At the PET-OMat-S (machine-learned potential) level, ScPt5Ge (space group P4/mmm) shows an atomic volume of 16.5 A^3/atom.

According to DFT (PBEsol), the Zr2MnCu (110) surface (space group P4/mmm, tetragonal) (slab thickness = 9.0 Å) has a workfunction of 4.11 eV.

According to DFT (r2SCAN), Re substituting for Fe in K2FeC4O4 (space group Fddd) (1 in 4) has a lattice parameter a of 5.575 angstrom, a lattice parameter b of 11.51 angstrom, a length of lattice vector c of 23.29 angstrom, an average distance from the impurity site to the 4 nearest atoms of 1.910 angstrom and a change in average atomic volume of 2.124 %.

At the DFT (PBEsol) level, V2CSn MAX phase (space group P63/mmc) shows a bulk modulus B0 of 143 GPa.

According to PET-OMat-S (machine-learned potential), a Te dopant on a Cu site (TeCu) in wurtz-stannite Cu2HgSiS4 (substituted fraction x = 1/8) has an energy of substitution of 1.95 eV.

According to PET-OMat-S (machine-learned potential), Ag2CuSnS4 (space group I-4, tetragonal) has a bulk modulus B0 of 59 GPa.

At the r2SCAN-L level, a Ni dopant on a Cu site (NiCu) in La4CuZn (space group P4/mmm, tetragonal) (substituted fraction x = 1/4) shows a DOS near EF (about ±0.4 eV) of 1.315 states/eV per atom.

According to hybrid DFT (HSE06), Ba2AgZn3Sb4 (space group C222, orthorhombic) has a DOS near EF (about ±0.4 eV) of 0.202 states/eV per atom.

According to DFT (PBEsol), a Ni dopant on an Al site (NiAl) in TaIr3Al2 (space group P4/mmm, tetragonal) (substituted fraction x = 1/8) (remark: doubtful) has a total spin magnetic moment of the cell of 0.996 μ_B.

At the DFT (r2SCAN) level, a neutral Fe-on-Ni antisite in Sr2FeNiO6 (space group Fm-3m) (40-atom cell) shows a largest local spin magnetic moment μ_spin of 2.949 μ_B.

At the DFT (r2SCAN) level, K2Sn3Te5 (space group C2/m, monoclinic) shows an atomic volume of 37.8 A^3/atom.

According to DFT (LDA), Ti5Ge3 (space group P-31m, trigonal) has a DOS near EF (about ±0.4 eV) of 0.771 states/eV per atom.

According to DD-RSH-CAM, LuBiO3 (space group Cc, monoclinic) has a computed max. energy gap near EF of 4.789 eV and a computed ε(lowest unoccupied) − ε(highest occupied) of 4.789 eV.

At the rVV10 level, Sb4S3SeTe2 (space group R3m, rhombohedral) shows an elastic constant C13 of 24.40 GPa, an elastic constant C33 of 45.29 GPa, an elastic constant C44 of 24.02 GPa and a polycrystalline Poisson's ratio ν (Hill average) of 0.267.

According to DFT (PBEsol), Ba2Sr2Ge2AsSe7 (space group P1) (close pair) (remark: doubtful: the reference from which the result counts may be unsound) has a pair interaction energy E_int (negative values indicate attraction) of -1.176 eV.

According to MACE-MPA-0 (machine-learned potential), a neutral Co vacancy (next to 8 Co, 2 Fe and 2 Mn) in MnFe2Co8Ni (space group Cmm2) (36-atom cell, from the pure elements) has a defect formation energy of 1.75 eV.